First-principles data

With transition-state theory on optB88-vdW//r2SCAN+rVV10 (no better than guessing on published processes), we obtain for the initial uptake of bis(tert-butylimido)bis(dimethylamido)molybdenum after the inhibitor ethanol (100 Pa; a layer with a one-molecule gap in each cell wherever it stays) on bare TiN(100) versus amorphous SiO2 with 4.1 OH per nm² (precursor at 10 Pa) (remark: r2SCAN+rVV10 missed its lab check on sticking probabilities; first steps on ideal surfaces, not a film's selectivity; one patch of a glass that a learned potential made; the limits are for a further step that takes 1 s or no time; the slab has a lower form; this approach missed its lab check on selectivity; uptake on SiO2 may be too high; uptake on TiN(100) may be too low) a lower limit of lg(r_TiN(100)/r_SiO<sub>2</sub>) at 150 °C of -27.1, a lower limit of lg(r_TiN(100)/r_SiO<sub>2</sub>) at 250 °C of -26.3, a lower limit of lg(r_TiN(100)/r_SiO<sub>2</sub>) at 350 °C of -25.7, an upper limit of log10 of the uptake rate on TiN(100) over that on SiO<sub>2</sub> at 150 °C of -24.3, an upper limit of log10 of the uptake rate on TiN(100) over that on SiO<sub>2</sub> at 250 °C of -21.8 and an upper limit of log10 of the uptake rate on TiN(100) over that on SiO<sub>2</sub> at 350 °C of -20.1.